First-principles data

monoclinic lanthanum tantalate, O-site C (C_O) (site 3 of 4), 3.12% C substitution; vdW-DF-cx; total magnetic moment per cell 2 Bohr magnetons; maximum local spin moment 0.670 Bohr magnetons
SnSi2 in P2/m, No. 10, Si-site As (As_Si) (site 2 of 4), substitution level 1/16; DFT-r2SCAN (remark: doubtful); total magnetic moment per cell 0.259 Bohr magnetons; maximum local spin moment 0.053 Bohr magnetons
UIrSn in P-62m, No. 189, Ir-site Fe (Fe_Ir) (next to 6 Sn and 3 U), 11.1% Fe substitution; DFT-r2SCAN (remark: doubtful: a reported test of magnetic order or of stability may not show what is said of it); total magnetic moment per cell 18.84 Bohr magnetons
GeCu2O4 in C2/c, Cr substituting for Ge, 1 in 4; DFT-r2SCAN; total magnetic moment per cell 2 Bohr magnetons
scheelite-type yttrium orthovanadate in I4_1/a, No. 88, vanadium-site Ti (Ti_V), substitution level 1/4; DFT (LDA); total magnetic moment per cell 0.977 Bohr magnetons; maximum local spin moment 0.137 Bohr magnetons
keatite (silicon dioxide), Si-site Fe (Fe_Si) (site 1 of 2), substitution level 1/12; HLE17 (remark: doubtful: the run may have ended in a false, metastable or unconverged electronic or spin state); total magnetic moment per cell 2 Bohr magnetons; maximum local spin moment 2.034 Bohr magnetons
In2CrTeO8 in Cmmm, No. 65, O-site Br (Br_O) (next to 1 Cr), substitution level 1/16; r2SCANh; total magnetic moment per cell 5 Bohr magnetons; maximum local spin moment 2.434 Bohr magnetons
Mn2Cl2BrI in Cm, No. 8, neutral vacancy on the I sublattice (V_I), calculated in a cell of 24 atoms; mBEEF; total magnetic moment per cell 1 Bohr magnetons; maximum local spin moment 4.567 Bohr magnetons
FeC6N6H8O2 in C2/m, No. 12, N-site Si (Si_N) (next to 2 C), substitution level 1/12; r2SCAN+rVV10; total magnetic moment per cell 9 Bohr magnetons; maximum local spin moment 3.673 Bohr magnetons
FrNbOBr4 in C2, No. 5, neutral vacancy on the Fr sublattice (V_Fr), calculated in a cell of 35 atoms; optPBE-vdW; total magnetic moment per cell 1.002 Bohr magnetons; maximum local spin moment 0.362 Bohr magnetons
Al5NP4 in I-4, No. 82, neutral vacancy on the P sublattice (V_P), calculated in a cell of 30 atoms; GAM; total magnetic moment per cell 1 Bohr magnetons; maximum local spin moment 0.064 Bohr magnetons
Cd6STe5 in P3m1, No. 156, neutral vacancy on the Cd sublattice (V_Cd) (site 4 of 6), calculated in a cell of 36 atoms; r2SCAN+D3(BJ)-ATM (remark: doubtful: the moment doesn't fit the electron count, so bands are partly filled on this k-mesh); total magnetic moment per cell 1.109 Bohr magnetons; maximum local spin moment 0.193 Bohr magnetons
UCd2O5 in C2/c, N substituting for O (site 2 of 3), 1 in 20; DFT-r2SCAN; total magnetic moment per cell 1 Bohr magnetons; maximum local spin moment 0.542 Bohr magnetons
AgIn5S4Se4 in P-42m, Zn substituting for In (next to 2 S and 2 Se), 1 in 10; DFT-r2SCAN (remark: doubtful); total magnetic moment per cell 0.092 Bohr magnetons; maximum local spin moment 0.035 Bohr magnetons
Sc6RuCo in I4/mmm, No. 139, neutral vacancy on the Co sublattice (V_Co), calculated in a cell of 32 atoms; DFT-HSE06 (remark: doubtful); total magnetic moment per cell 9.279 Bohr magnetons
lithium metasilicate in Cmc2_1, No. 36, neutral vacancy on the Si sublattice (V_Si), calculated in a cell of 36 atoms; DFT (LDA); total magnetic moment per cell 2 Bohr magnetons; maximum local spin moment 0.516 Bohr magnetons